amorphous In-Zn oxide (In:Zn = 1:1), 36 Zn atoms, defect-free, quenched sample 1 / r²SCAN (remark: not checked against measurements; a learned potential made the glass) / standard deviation over atoms of the initial-state Zn 1s shift 0.19 eV / lowest initial-state Zn 1s binding-energy shift (relative to their mean) -0.39 eV / highest initial-state Zn 1s binding-energy shift (relative to their mean) 0.38 eV
acetic acid adsorbed on bare monoclinic ZrO2(-111), molecularly adsorbed at 0.75 per nm² / rev-vdW-DF2//r2SCAN+rVV10 (remark: at best metastable, as a reacted form is lower in r2SCAN+rVV10) / adsorption energy (negative if bound) -1.30 eV
a shorted capacitor of tetragonal (P4mm) PbTiO3 (001) between VO2-ended SrVO3(001) electrodes, 17 cation planes thick, ending in PbO, cubic perovskite SrVO3 strained to fit the film, abrupt single-domain model / PBEsol on r2SCAN+rVV10 geometries (remark: the same calculation in HSE06 missed its lab check; carriers spilled into the film in r2SCAN+rVV10, so barriers and fields reflect a pinned band edge, not the interface) / electron barrier (interface that the polarization points away from) 0.56 eV / electron barrier (interface that the polarization points toward) -0.41 eV / hole barrier (interface that the polarization points away from) 1.08 eV / hole barrier (interface that the polarization points toward) 2.05 eV
gas-phase ion-pair formation e⁻ + Me2NNH2 → CH3N(CH2)NH2⁺ + H⁻ + e⁻, parent molecule: 1,1-dimethylhydrazine / r2SCAN-D4//ωB97X-D3(BJ) (remark: not checked against measurements) / thermochemical threshold energy at 0 K 8.70 eV
(111) face of bare copper, ordered monolayer of the thiol C18H38S (R-SH → RS* + ½ H2, R = octadecyl) / rev-vdW-DF2 (remark: not checked against measurements; without the metal adatoms that real thiolates bind; a small difference, which magnifies errors) / reaction energy per added molecule (on going from 3.64 to 4.55 per nm², negative if favourable) -2.5 eV / reaction energy per added molecule (on going from 4.55 to 5.21 per nm², negative if favourable) -2.6 eV
extra La atom in organosilicate glass (SiCOH) with CH2 as a quarter of its bridges, q = +3, average of the lowest-energy sites of the cells / r²SCAN (remark: the glass is a bond-switching model) / Bader charge of La 2.31 e / net spin moment 0 μB
MoSi2 (space group I4/mmm), free-standing 0.58 nm diameter [110] nanowire, 9 atoms per repeat, as Mo3Si6 / PBEsol + non-self-consistent spin-orbit coupling on rescaled r2SCAN geometries (remark: partly reconstructed from the ideal cut) / density of states at the Fermi level (broadened, with the Fermi level inside its gap) 0.0336 states/(eV atom)
antipolar o-Hf0.5Zr0.5O2 (Pbca) with Ti substituted at 6.25% of the cation sites, in-plane lattice fixed to the polar phase's (001) plane at +2% biaxial strain, most stable orientation of this phase, one Hf15Zr15Ti2O64 special quasirandom structure / HSE06 on r2SCAN+rVV10 geometries (remark: not checked against measurements) / energy relative to the polar Pca21 film 3.0 meV per formula unit
amorphous WO3 with 4.1 × 10¹⁴ OH/cm² (model of W native oxide), reaction OH* + BuSH → SBu* + H2O (BuSH = butanethiol), lateral cell area 1.46 nm², under 10 Pa of gas / transition-state theory on rev-vdW-DF2//r2SCAN+rVV10 (remark: this method missed its lab check on sticking probabilities; an upper limit; from a constrained structure, not a true saddle; one patch of a glass that a learned potential made; with estimated vibrations) / Arrhenius activation energy of the reaction from the adsorbed state (250 °C) 1.32 eV / log10 of the rate constant of the reaction from the adsorbed state in s⁻¹ (250 °C) 0.2 / log10 of the reaction probability per collision (250 °C) -10.3
the reaction Ru(chd)(CO)3* → Ru(chd)(CO)2* + CO* on Ru(10-15), chd: 1,3-cyclohexadiene / rev-vdW-DF2 (remark: this method puts whole depositions too far uphill) / reaction energy (each species adsorbed separately) -1.72 eV
4H-silicon carbide (space group P6_3mc, hexagonal), Al_Si-O_i, 4H polytype, charge 0, spin 1/2, on the quasi-cubic site of Si, about Cs symmetry, nucleus: Si with 4 C at 1.87 to 1.89 Å, 4.48 Å from the atom with the most spin, mean of 2 alike / HSE06 (remark: the isotropic part lacks core polarization) / principal ²⁹Si hyperfine value (smallest in size) -8.71 MHz / principal ²⁹Si hyperfine value (middle in size) -8.83 MHz / principal ²⁹Si hyperfine value (largest in size) -13.1 MHz
chlorine-on-oxygen substitutional defect in InGaZnO4 (amorphous), parent site O, CN = 4: Zn (1.91 Å), In (2.16, 2.16, 2.29 Å) / DD-PBE0 (remark: a learned potential made the glass; not checked against measurements; one site in one model) / transition level below conduction band (+1/-1) -0.50 eV
substrate-free HfO2 film 4 cation layers thick, cut parallel to the (110) plane of the tetragonal P42/nmc crystal, Miller indices referred to a 3.6 × 3.6 × 5.2 Å cell, 2 H2O adsorbed per 26 Å² surface cell on each side / one-shot HSE06 on r2SCAN+rVV10 orbitals and geometries (remark: the same calculation in r2SCAN+rVV10 missed its lab check) / surface energy (mean of both faces, relative to the crystal and free H2O at 0 K) -0.14 J/m²
the gas-phase silylation HfF4 + SiH2Cl2 → Hf(SiHCl2)F3 + HF / CCSD(T)//ωB97X-D3(BJ) (remark: not checked against measurements) / reaction enthalpy at 298 K 218.0 kJ/mol
amorphous InZnO_x (In/Zn = 1/3), In atom (bonded to 5 O at 2.03 to 2.35 Å), non-defective cell, melt-quench realization 4 / r²SCAN (remark: such values missed their lab check, which had only other elements; a learned potential made the glass) / quadrupole coupling C_Q of ¹¹⁵In 285 MHz / field-gradient asymmetry η 0.51
ZrN (space group Fm-3m), interstitial Mo / PBEsol on r2SCAN geometries (remark: not checked against measurements) / solution energy (against bulk Mo) 9.79 eV